Computed values

| Formula | System | Method | Bader charge of the reacting O atom at the transition state [e] | Bader charge of the reacting Fe atom at the transition state [e] | Bader charge of the reacting C atom at the transition state [e] |
|---|---|---|---|---|---|
| α-cristobalite SiO2(101) with 4.9 single silanols per nm² | reaction Fe(CO)5 → Fe(CO)4* + CO (neutral ligand's displacement), 1.63 nm² cell | r²SCAN+rVV10 | -1.45 | 0.92 | 1.05 |